Computed values

formula  space group  case  theory  remark  substitution energy [eV]
C15 V2Ta  -  Mg at the Ta position (Mg_Ta), 1 in 8  r2SCAN+SOC  -  2.3
SbSeCl  -  I at the Se position (I_Se) in a sheet, 1 in 10  PET-OMat-S (machine-learned potential)  -  0.1
CoCrTi2  Fm-3m, #225  Nb at the Ti position (Nb_Ti), 1 in 16  PBEsol  -  0.2
CuIrBa2  R3m, #160  Au at the Cu position (Au_Cu), 1 in 7  r²SCAN  -  -0.7
Nb2CuO6  P-1, #2  Au at the Cu position (Au_Cu), 1 in 4  TM  not the ground state; doubtful: it includes the strain energy of another functional's geometry  1.6
Cr3Si-type PtNb3  -  Rh at the Pt position (Rh_Pt), 1 in 8  MS-PBEl  doubtful: it includes the strain energy of another functional's geometry  0.6
SrSnO3  Imma  V substituting for Sn, 1 in 6  HSE06  -  -2.8
Ni3RuY2Si4  P-4m2, #115  Mn at the Ni position (Mn_Ni) (4-fold site), 1 in 12  PET-OMat-S (machine-learned potential)  -  0.8
Y8ZnAl2  P-1  La substituting for Y (next to 2 Al, 10 Y and 1 Zn), 1 in 24  BLYP  doubtful: it includes the strain energy of another functional's geometry  0.1
Hg3SSe2  Cc, #9  Zn at the Hg position (Zn_Hg) (site 3 of 3), 1 in 18  LDA  -  -1.0
Pt3Nb2  C2/m, #12  Au at the Pt position (Au_Pt) (next to 8 Nb and 4 Pt), 1 in 21  N12  doubtful: it includes the strain energy of another functional's geometry  1.0
SnTaK2O6  Fm-3m, #225  Ge at the Sn position (Ge_Sn), 1 in 4  PBEsol  -  0.5
filled skutterudite Ru4YP12  -  S at the P position (S_P), 1 in 24  PBEsol  -  -0.3
Heusler AlCo2Ta  -  Re at the Ta position (Re_Ta), 1 in 8  PBEsol  -  1.6
Zr2InN  P63/mmc  Se substituting for N, 1 in 8  MS0  doubtful: it includes the strain energy of another functional's geometry  3.3
InGaAsSb  P-4m2  P substituting for As (next to 4 Ga), 1 in 8  r2SCAN+D3(BJ)-ATM  -  0.1
Ag3VS3Se  R3m  Cd substituting for Ag, 1 in 12  r2SCAN+rVV10  doubtful: it includes the strain energy of another functional's geometry  -0.6
SnZrNb2S8  P3m1  Al substituting for Sn, 1 in 4  rev-vdW-DF2  doubtful: it includes the strain energy of another functional's geometry  -1.3
SrMg2Bi2  P-1  Y substituting for Sr, 1 in 5  r²SCAN  -  1.8
WNbTa2Si8  P2/m, #10  vanadium at the Ta position (site 2 of 2), 1 in 8  r2SCAN+D3(BJ)+SOC  doubtful: it includes the strain energy of another functional's geometry  0.2
rhombohedral Sb  -  Al on a lattice site (Al_Sb), 1 in 32  LDA  -  0.3
CuRhSe4  P2/m, #10  Zn at the Cu position (Zn_Cu), 1 in 4  PBEsol  -  -0.2
Mg2PN3  Cmc21  Ir substituting for Mg, 1 in 12  r2SCAN+rVV10  -  5.7
GeBiTe3  P-31m, #162  Se at the Te position (Se_Te), 1 in 18  HSE06+D3(BJ)  doubtful: it includes the strain energy of another functional's geometry  -0.3